Pr4Zn3Si5 (praseodymium zinc silicide) in P-6m2 | DFT-r2SCAN | enthalpy of formation -0.75 eV/atom
Tl4WO5 in P1, no spin | r2SCAN+rVV10 | enthalpy of formation -1.38 eV/atom
Na6MnO4 (sodium manganese oxide) in P63mc | DFT-r2SCAN | enthalpy of formation -1.48 eV/atom
C1 N3 Zr4 in I4/mmm | DFT-PBEsol | enthalpy of formation -1.71 eV/atom
Hf1 S1 Te1 in P2/m | r2SCAN+rVV10 | enthalpy of formation -1.39 eV/atom
Cd2Zn3InGa4As5S5 in Pm | DFT-r2SCAN | enthalpy of formation -0.65 eV/atom
RbLiMg7Te6Se2 in P3m1 | HSEsol | enthalpy of formation -1.09 eV/atom
Tc-Ga-Sn compound TcGa2Sn in P-421m | r2SCAN+rVV10 | enthalpy of formation -0.21 eV/atom
copper divanadate in Pnma | r2SCAN+U | enthalpy of formation -1.77 eV/atom
Cu-Au-Zn compound CuAu2Zn3 in P-3m1 | DFT-r2SCAN | enthalpy of formation -0.17 eV/atom
LiZnAlS3 (lithium zinc aluminum sulfide) in Cc | DFT-r2SCAN | enthalpy of formation -1.29 eV/atom
RbMnN2 (rubidium manganese nitride) in Fd-3m | DFT-r2SCAN | enthalpy of formation -0.34 eV/atom
dysprosium dititanate in P21 | DFT-r2SCAN | enthalpy of formation -3.68 eV/atom
Li2Ca2Sc3Ni4Zn3Sb7 in I-4m2 | DFT-HSE06 | enthalpy of formation -0.75 eV/atom
Be2AlPSe2 in Cmc21 | DFT-HSE06 | enthalpy of formation -0.84 eV/atom
TaVMoSi6 (tantalum vanadium molybdenum silicide) in P2 | DFT-r2SCAN | enthalpy of formation -0.43 eV/atom